Computed values

Task: estimate the r2SCAN+rVV10 result for one He atom in GeO2 glass (at one cell's bottleneck, in a ring of 6 Ge and 6 O atoms, centred 2.1 Å from the nearest atom of the undisturbed glass, closest contact He to O 2.43 Å) (remark: a learned potential made the glass).
Answer: jump length across the barrier 6.4 Å, net displacement of the most displaced host atom in the barrier-crossing event 0.1 Å, energy barrier for that single jump from its higher-energy side at coarser settings 0.16 eV and diffusion barrier of that individual hop from its more stable site, with coarser settings 0.21 eV

Q: What does r2SCAN+rVV10 give for one Ar atom in amorphous TiSi2O6 (at one cell's bottleneck, in a ring of 1 Ti, 7 Si and 8 O atoms, centred 1.75 Å from the nearest atom of the undisturbed glass, closest contact Ar to O 2.66 Å) (remark: a learned potential made the glass)?
A: The jump length across the barrier is 6.1 Å, the net displacement of the most displaced host atom in the barrier-crossing event is 0.7 Å, the energy barrier for that single jump from its higher-energy side at coarser settings is 1.26 eV and the diffusion barrier of that individual hop from its more stable site, with coarser settings is 1.43 eV.

Task: estimate the r2SCAN+rVV10 result for one He atom in Y2O3 glass (at one cell's bottleneck, in a ring of 3 Y and 3 O atoms, centred 1.93 Å from the nearest atom of the undisturbed glass, closest contact He to O 2.12 Å) (remark: a learned potential made the glass).
Answer: jump length across the barrier 6.6 Å, net displacement of the most displaced host atom in the barrier-crossing event 0.2 Å, energy barrier for that single jump from its higher-energy side at coarser settings 0.94 eV and diffusion barrier of that individual hop from its more stable site, with coarser settings 1.14 eV

Q: What does r2SCAN+rVV10 give for one triplet O2 molecule in Sc2O3 glass (at one cell's bottleneck, in a ring of 4 Sc and 4 O atoms, centred 1.84 Å from the nearest atom of the undisturbed glass, closest contact O to O 2.08 Å) (remark: a learned potential made the glass; bonds of the glass change; the search can miss sites where the gas takes an electron or reacts; for the intact gas, which may also react with the glass; the gas is partly an ion, which semilocal DFT favours; some of the gas's spin passes to the glass; a lower path may be missing)?
A: The jump length across the barrier is 2.9 Å, the net displacement of the most displaced host atom in the barrier-crossing event is 0.7 Å, the energy barrier for that single jump from its higher-energy side at coarser settings is 0.11 eV and the diffusion barrier of that individual hop from its more stable site, with coarser settings is 2.14 eV.

Task: estimate the r2SCAN+rVV10 result for one Cl2 molecule in amorphous SiO2 of ordinary density, built by bond switching (at one cell's bottleneck, in a ring of 8 Si and 8 O atoms, centred 2.08 Å from the nearest atom of the undisturbed glass, closest contact Cl to O 2.68 Å) (remark: the glass is a bond-switching model).
Answer: jump length across the barrier 6.0 Å, net displacement of the most displaced host atom in the barrier-crossing event 0.3 Å, energy barrier for that single jump from its higher-energy side at coarser settings 1.56 eV and diffusion barrier of that individual hop from its more stable site, with coarser settings 1.91 eV

Q: What does r2SCAN+rVV10 give for one Ne atom in MgAl2O4 glass (at one cell's bottleneck, in a ring of 2 Al, 2 Mg and 4 O atoms, centred 1.2 Å from the nearest atom of the undisturbed glass, closest contact Ne to Mg 1.93 Å) (remark: a learned potential made the glass; bonds of the glass change)?
A: The jump length across the barrier is 3.9 Å, the net displacement of the most displaced host atom in the barrier-crossing event is 1.1 Å, the energy barrier for that single jump from its higher-energy side at coarser settings is 1.72 eV and the diffusion barrier of that individual hop from its more stable site, with coarser settings is 2.12 eV.

Q: What does r2SCAN+rVV10 give for one CH4 molecule in amorphous GeS2 (at one cell's bottleneck, centred 2.3 Å from the nearest atom of the undisturbed glass, closest contact H to S 2.63 Å) (remark: a learned potential made the glass; the top is approximate, as no saddle converged)?
A: The jump length across the barrier is 3.1 Å, the net displacement of the most displaced host atom in the barrier-crossing event is 1.1 Å, the energy barrier for that single jump from its higher-energy side at coarser settings is 0.23 eV and the diffusion barrier of that individual hop from its more stable site, with coarser settings is 0.32 eV.

Task: estimate the r2SCAN+rVV10 result for one CO2 molecule in GeSe2 glass (at one cell's bottleneck, centred 2.13 Å from the nearest atom of the undisturbed glass, closest contact O to Se 2.97 Å) (remark: a learned potential made the glass).
Answer: jump length across the barrier 5.5 Å, net displacement of the most displaced host atom in the barrier-crossing event 0.9 Å, energy barrier for that single jump from its higher-energy side at coarser settings 0.07 eV and diffusion barrier of that individual hop from its more stable site, with coarser settings 0.61 eV